## Ni(CH2CHCH2)2 + O2 + H2 thermal ALD of Ni on an Ni(111) substrate, reactants dosed in the order listed, doses: 10 Pa for 2 s then 100 Pa for 10 s then 100 Pa for 10 s, with 5 s purges
a mean-field microkinetic model on r2SCAN+rVV10//rev-vdW-DF2 (worse than guessing on published processes) results
remark: this model missed its lab check; the model has no sink for the precursor's carbon, so any that stays limits growth; self-limited growth
net growth per cycle (GPC) of Ni at 100 °C: 1.7 atoms/nm²
net growth per cycle (GPC) of Ni at 200 °C: 1.8 atoms/nm²
net growth per cycle (GPC) of Ni at 300 °C: 2.4 atoms/nm²

## thermal ALD of NiSi from sequential Ni(CO)4 and then SiH4 pulses on mixed Ni/Si-terminated NiSi(010) (b < a < c axis setting), doses: 10 Pa for 2 s then 100 Pa for 10 s, with 5 s purges
a mean-field microkinetic model on rev-vdW-DF2 (worse than guessing on published processes) results
remark: this model missed its lab check; growth from the precursor alone may be false; the model has no sink for the precursor's carbon, so any that stays limits growth; saturation is unsure, as dense layers rebuild the surface; unlimited, CVD-like growth from an endless supply of gas, off the film's composition, with solid C favoured
net growth per cycle (GPC) of Ni at 200 °C: 99 atoms/nm²
net growth per cycle (GPC) of Si at 200 °C: 200 atoms/nm²
net growth per cycle (GPC) of Ni at 300 °C: 1200 atoms/nm²
net growth per cycle (GPC) of Si at 300 °C: 2400 atoms/nm²
net growth per cycle (GPC) of Ni at 400 °C: 10000 atoms/nm²
net growth per cycle (GPC) of Si at 400 °C: 21000 atoms/nm²

## thermal ALD of Ni2Si on Ni-terminated δ-Ni2Si(100) (axes b < a < c) from Ni(EtCp)2, then Si3H8, doses: 10 Pa for 2 s then 100 Pa for 10 s, with 5 s purges
a mean-field microkinetic model on r2SCAN+rVV10//rev-vdW-DF2 (worse than guessing on published processes) results
remark: this model missed its lab check; growth from the precursor alone may be false; the model has no sink for the precursor's carbon, so any that stays limits growth; saturation is unsure, as dense layers rebuild the surface; no growth of Ni2Si, with solid C favoured; that may be false, as this functional puts deposition too far uphill
net growth per cycle (GPC) of Ni at 300 °C: 0.00 atoms/nm²
net growth per cycle (GPC) of Si at 300 °C: 0.00 atoms/nm²